* β-Si₃N₄(0001) with 6.0 NH₂/nm² and 6.0 NH/nm², band of the Si-N stretch of NH2 bonded to Si (2 modes per cell) at the reacting site after the step N-H* + Mo(NtBu)2(NMe2)2 → N-Mo(NtBu)2(NMe2)* + HNMe2, cell covering 1.5 square nanometres: r²SCAN+rVV10 (remark: such values missed their lab check in r2SCAN+rVV10; the product may have lower forms) harmonic wavenumber of the band's lowest mode 842 cm-1, harmonic wavenumber of the band's highest mode 851 cm-1
* hydroxylated monoclinic HfO2(001), with 7.6 bridging OH per nm², band of the bend of OH bonded to two Hf (the 2nd highest in wavenumber of 3 such; 4 modes per cell), 1.1 nm² cell: r²SCAN+rVV10 (remark: such values missed their lab check in r2SCAN+rVV10) harmonic wavenumber of the band's lowest mode 709 cm-1, harmonic wavenumber of the band's highest mode 718 cm-1
* hydroxylated α-Al₂O₃(0001) slab bearing 15.3 bridging OH per square nanometer of surface, band of the symmetric C-H stretch of CH3 bonded to Si (3 modes per cell) at the reacting site before the step O-SiMe3* + AlMe3 → O-AlMe2* + SiMe4 (earlier: SiMe3(NMe2) binds at O-H and loses NMe2 as HNMe2), cell covering 1.4 square nanometres: r²SCAN+rVV10 (remark: such values missed their lab check in r2SCAN+rVV10) harmonic wavenumber of the band's lowest mode 2993 cm-1, harmonic wavenumber of the band's highest mode 3003 cm-1
* Ru(0001) with hcp-site O at one-quarter-monolayer coverage in a (2×2) arrangement, band of the Ru-F stretch of F bonded to Ru and W (mixed with the skeletal bend at W bonded to five F and O; 2 modes per cell) at the reacting site after the step WF6 → WF5* + F*, cell covering 1.0 square nanometres: r²SCAN+rVV10 (remark: such values missed their lab check in r2SCAN+rVV10; the product may have lower forms) harmonic wavenumber of the band's lowest mode 301 cm-1, harmonic wavenumber of the band's highest mode 330 cm-1
* Mo(110) (clean), band of the antisymmetric deformation of CH3 bonded to Si (2 modes per cell) at the reacting site after the step SiMe3(NMe2) → SiMe3* + NMe2*, cell covering 1.1 square nanometres: r²SCAN+rVV10 (remark: such values missed their lab check in r2SCAN+rVV10; the product may have lower forms) harmonic wavenumber of the band's lowest mode 1426 cm-1, harmonic wavenumber of the band's highest mode 1438 cm-1
* (101) surface of α-cristobalite SiO₂ with 4.9 Q³ silanols/nm², band of the antisymmetric deformation of CH3 bonded to C (8 modes per cell) at the reacting site after the step O-SiMe3* + [AlMe2(OiPr)]2 → O-Al2Me3(OiPr)2* + SiMe4 (earlier: SiMe3(NMe2) binds at O-H and loses NMe2 as HNMe2), cell covering 1.6 square nanometres: r²SCAN+rVV10 (remark: such values missed their lab check in r2SCAN+rVV10; the product may have lower forms) harmonic wavenumber of the band's lowest mode 1468 cm-1, harmonic wavenumber of the band's highest mode 1497 cm-1
* GaN(0001), with three Cl for every four top Ga atoms, band of the Ga-Cl stretch of Cl bonded to Ga (3 modes per cell), cell covering 1.0 square nanometres: r²SCAN+rVV10 (remark: the slab has an unscreened polarization field; less sure, as it couples to atoms that were held) harmonic wavenumber of the band's lowest mode 390 cm-1, harmonic wavenumber of the band's highest mode 412 cm-1, harmonic wavenumber (as seen by a field normal to the surface) 412 cm-1, harmonic wavenumber (as seen by a field parallel to the surface) 390 cm-1
* Ir(111) (clean), band of the rock of CH3 bonded to Ga (the 2nd highest in wavenumber of 3 such; 2 modes per cell) at the reacting site after the step GaMe3 → GaMe2* + Me*, cell covering 1.0 square nanometres: r²SCAN+rVV10 (remark: such values missed their lab check in r2SCAN+rVV10; the product may have lower forms) harmonic wavenumber of the band's lowest mode 676 cm-1, harmonic wavenumber of the band's highest mode 707 cm-1